First-principles data

Formula & Space group & Functional & Result \\
\hline
FePd4Cu4 & I4/mmm & r²SCAN & mean Bader charge on iron atoms 0.73 e; mean Bader charge on palladium atoms -0.31 e; mean Bader charge on copper atoms 0.13 e \\
Li5InSe4 & Pmmn & r²SCAN & mean Bader charge on lithium atoms 0.89 e; mean Bader charge on indium atoms 1.13 e; mean Bader charge on selenium atoms -1.39 e \\
Ca8CuZn2 & Cm & r²SCAN & mean Bader charge on calcium atoms 1.05 e; mean Bader charge on copper atoms -2.73 e; mean Bader charge on zinc atoms -2.71 e \\
Rb3Br2Cl & Immm & r2SCAN+rVV10 & mean Bader charge on rubidium atoms 0.84 e; mean Bader charge on bromine atoms -0.83 e; mean Bader charge on chlorine atoms -0.86 e \\
LaRu2Ge2B & P4/mmm & r²SCAN & mean Bader charge on lanthanum atoms 1.50 e; mean Bader charge on ruthenium atoms -0.30 e; mean Bader charge on germanium atoms -0.28 e; mean Bader charge on boron atoms -0.33 e \\
Na4ZnP2 & R-3m & r2SCAN+rVV10 & mean Bader charge on sodium atoms 0.81 e; mean Bader charge on zinc atoms 0.11 e; mean Bader charge on phosphorus atoms -1.68 e \\
Sr2OIF & Cmme & r2SCAN+rVV10 & mean Bader charge on strontium atoms 1.58 e; mean Bader charge on oxygen atoms -1.47 e; mean Bader charge on iodine atoms -0.82 e; mean Bader charge on fluorine atoms -0.87 e \\
TiSnF6 & C2/c & r²SCAN & mean Bader charge on titanium atoms 2.54 e; mean Bader charge on tin atoms 1.71 e; mean Bader charge on fluorine atoms -0.71 e \\
Sr2PdAu4Ge3 & P-4m2 & r²SCAN & mean Bader charge on strontium atoms 1.46 e; mean Bader charge on palladium atoms -0.30 e; mean Bader charge on gold atoms -0.76 e; mean Bader charge on germanium atoms 0.14 e \\
Rb2Cd2PdCl8 & C2/m & r2SCAN+rVV10 & mean Bader charge on rubidium atoms 0.87 e; mean Bader charge on cadmium atoms 1.21 e; mean Bader charge on palladium atoms 0.65 e; mean Bader charge on chlorine atoms -0.60 e \\
C12H12CuN2O8 & P-1 & r2SCAN+rVV10 & mean Bader charge on nitrogen atoms -1.33 e; mean Bader charge on hydrogen atoms 0.37 e; mean Bader charge on copper atoms 1.22 e; mean Bader charge on carbon atoms 0.58 e; mean Bader charge on oxygen atoms -1.24 e \\
HfFe4Ag & F-43m & r²SCAN & mean Bader charge on hafnium atoms 1.54 e; mean Bader charge on iron atoms -0.26 e; mean Bader charge on silver atoms -0.51 e \\
BaCu & P63/mmc & r2SCAN+rVV10 & mean Bader charge on barium atoms 0.74 e; mean Bader charge on copper atoms -0.74 e \\
columbite-type MnTa2O6 & - & r2SCAN+U & mean Bader charge on manganese atoms 1.60 e; mean Bader charge on tantalum atoms 3.05 e; mean Bader charge on oxygen atoms -1.28 e \\
Pt3Zn2Ga & Cmmm & r²SCAN & mean Bader charge on platinum atoms -0.73 e; mean Bader charge on zinc atoms 0.66 e; mean Bader charge on gallium atoms 0.87 e \\
CH6Br3HgP & P1 & r2SCAN+rVV10 & mean Bader charge on mercury atoms 0.69 e; mean Bader charge on carbon atoms -0.79 e; mean Bader charge on phosphorus atoms 2.70 e; mean Bader charge on hydrogen atoms -0.19 e; mean Bader charge on bromine atoms -0.49 e \\